| formula | symmetry | case | theory | electronic density of states near the Fermi level (within about 0.4 eV) [states/eV per atom] |
|---|---|---|---|---|
| Hf2Ga2Al | P4/mbm | neutral Al vacancy, 40-atom cell | TM | 0.432 |